First-principles data

Calculations on a nanosheet of ordered Hf0.75Ti0.25S2 with r2SCAN yield an electron affinity of 5.63 eV.

With WC, we obtain for a nanosheet of ordered SnS0.5Se0.5 (isotropic in-plane strain of +0.75%) an electron affinity of 3.42 eV.

With r2SCAN, we obtain for a sheet of InGaSSe (+1.5% biaxial strain in its plane) (remark: doubtful) an electron affinity of 3.64 eV.

Calculations on a sheet of SnS2 with LDA yield an electron affinity of 5.41 eV.

With PBEsol, we obtain for a sheet of InSe (+1.6% uniaxial strain along a shortest lattice vector, other dimensions held) an electron affinity of 4.46 eV.

With HSE06, we obtain for a nanosheet of CrAsS4 (at the lattice parameters of CrPS4) an electron affinity of 5.18 eV.

Calculations on a nanosheet of Sn2PtS6 with r2SCAN yield an electron affinity of 4.90 eV.

Calculations on a nanosheet of YI3 (at the lattice parameters of NpI3) with PBEsol+U yield an electron affinity of 3.77 eV.